Calculated properties

[r2SCAN meta-GGA] Cu2In2TeS3 in No. 5: volumetric mass density = 5.19 g/cm³, decomposition energy ΔEd (compound minus competing phases) = 29 meV per atom, cohesive energy (E_coh) = 3.50 eV atom⁻¹
[r²SCAN+rVV10] Mg2RhCuSb2 in I-42d: volumetric mass density = 6.48 g/cm³, decomposition energy ΔEd (compound minus competing phases) = 6 meV per atom, cohesive energy (E_coh) = 3.64 eV atom⁻¹, DOS(EF) = 0.39 per eV per atom
[HSEsol] LiGdCu8Mg2Si4Te4Se12 in No. 6: volumetric mass density = 5.23 g/cm³, decomposition energy ΔEd (compound minus competing phases) = 43 meV per atom
[r²SCAN+rVV10] Rb8Hg4AlVSi2Te16 in No. 111: volumetric mass density = 5.51 g/cm³, decomposition energy ΔEd (compound minus competing phases) = 43 meV per atom, cohesive energy (E_coh) = 2.81 eV atom⁻¹